Calculated properties

Calculations on the reaction HfHCp(NH)* → HfCp(NH)* + H* on Hf/N-terminated HfN(100) with harmonic transition-state theory on RPBE//rev-vdW-DF2 yield a log10(k_f/s⁻¹) at 200 °C of 1.2, a log10(k_f/s⁻¹) at 300 °C of 3.3, a log10(k_f/s⁻¹) at 400 °C of 4.8 and a common logarithm of the rate constant of the back reaction in s⁻¹ per site, at 300 °C and unit coverages of 8.5.
Calculations on the Al_6 cluster on α-cristobalite SiO2(101) (2.4 OSiMe3/nm², 2.4 OH/nm²) (lowest form found, unreacted with the surface) with GGA-PBEsol (remark: the same calculation in r2SCAN+rVV10 missed its lab check; may include a change of the surface itself; an atom lies within the surface; rests on an intact structure that is metastable against reacting with the surface) yield a formation energy per atom with respect to bulk metal of 1.57 eV, an energy released per atom on forming the adsorbed cluster from free gas-phase atoms (positive if exothermic) of 2.24 eV, a fragmentation energy, N → 4 + 2 atoms, both fragments adsorbed of 3.53 eV and a fragmentation energy, N → 3 + 3 atoms, both fragments adsorbed of 3.76 eV.
With rev-vdW-DF2 on r²SCAN+rVV10 geometries, we obtain for the reaction Si-H + HBr → Si-Br + H2 of one molecule with one Si-H bond in hydrogenated amorphous silicon carbonitride (SiCN:H) with 21% H (modelled as Si46N32C26H28) (at one 1.49 Å bond picked for a low transition state, with the attacked Si bonded to 1 H and 3 C, and the leaving H to 1 Si) (remark: barely checked against measurements; the glass is a bond-switching model; this glass's gap and easiest reactions may be those of defects; probably about 0.2 eV too low, to judge by coupled cluster on molecules) an E_TS (vs. free gas + empty glass) of 0.51 eV and a ΔE‡ relative to the molecule's lowest minimum beside the bond of 0.61 eV.
Calculations on the reaction Ir(MeCp)(chd)* → Ir(chd)* + (MeCp)* on Ir(211) precovered with 7.7 NH per nm² (1.82 nm² cell, chd: 1,3-cyclohexadiene) with harmonic transition-state theory on r²SCAN+rVV10//rev-vdW-DF2 (remark: the same calculation in rev-vdW-DF2 missed its lab check on clean surfaces' barriers; the barrier may be far too high, as the path may not begin at the reactant's lowest pose; may be too fast, as any rise to the separated fragments isn't counted) yield a log10 of the reactive sticking probability at 300 °C, assuming no blocking by the layer of 0.0.
Calculations on a C atom (bonded to H and 2 C, and to Ni of the surface) of intact adsorbed CpH on bare NiSi(010), in the setting Pnma, whose b is the shortest axis (coverage 0.89 per nm²) with r²SCAN ΔSCF on r²SCAN+rVV10 geometries (remark: not checked against measurements; the thin slab distorts; the surface is metastable, as it has a lower form) yield a core-level C 1s binding-energy shift (relative to C bonded to H and 2 C in gaseous CpH, 1.35 and 1.46 Å from its heavy neighbours, after adding the adsorbate-free surface's work function) of -1.33 eV, an initial-state part of the C 1s shift (relative to C bonded to H and 2 C in gaseous CpH, 1.35 and 1.46 Å from its heavy neighbours, after adding the adsorbate-free surface's work function) of 1.53 eV and a final-state (screening) part of the C 1s shift (relative to C bonded to H and 2 C in gaseous CpH, 1.35 and 1.46 Å from its heavy neighbours, after adding the adsorbate-free surface's work function) of -2.86 eV.
Calculations on the etch step (*N)2(*NH)Si(OH) + HF(g) + H2O(g) → (*N)2(*NH)SiF + H2O(g) + H2O(g) (HF replacing OH, with H2O as the proton's relay) on β-Si3N4(0001) with a mixed termination of 6.0 NH2 nm⁻² and 6.0 NH nm⁻² (1.50 nm² cell) with rev-vdW-DF2//r²SCAN+rVV10 (remark: r2SCAN+rVV10 missed its lab check on barriers; a higher saddle may lie on the way) yield a forward barrier from the adsorbed state of 1.63 eV, a transition-state energy relative to the separated reactants of 0.35 eV and an energy barrier for the back reaction from the adsorbed product complex of 1.51 eV.
With HSE06 + one-dimensional multiphonon theory, we obtain for Ir on Ga's site in zinc-blende GaAs in F-43m (net spin 0 μB at charge +2 and 1 μB at charge +1) (remark: such values missed their lab check badly, and real capture can be far faster) a hole capture cross-section σ_p at 300 K via direct multiphonon emission, defect charge q = +1 before capture of 2.2e-15 cm², a hole capture cross-section σ_p at 150 K via direct multiphonon emission, defect charge q = +1 before capture of 1.8e-15 cm², a hole capture cross-section σ_p at 450 K via direct multiphonon emission, defect charge q = +1 before capture of 2.2e-15 cm², a C_p (300 K, direct multiphonon capture, defect charge q = +1 before capture) of 3.4e-08 cm³/s and a local Arrhenius activation energy of the cross-section for capturing a hole at charge +1, near 300 K of 0.00 eV.
Calculations on the transition state of the gas-phase abstraction MoCp2Cl2 + CH3 → MoCp2Cl + CH3Cl (doublet path) with ωB97X-D3(BJ) yield a Mo-Cl distance (breaking bond) of 2.59 Å, a Mo-Cl Mayer bond order (breaking bond) of 0.66, a forming C–Cl bond length of 2.26 Å and a C–Cl Mayer bond order (forming bond) of 0.38.